First-principles data

P at the Σ3 (112)[1-10] symmetric tilt grain boundary in fcc Cu, substituting for Cu 3.0 Å from the boundary plane, one solute atom per 0.63 nm² / r2SCAN (remark: this method missed its lab check) / segregation energy ΔE_seg from a bulk Cu substitutional site (negative if bound): -0.30 eV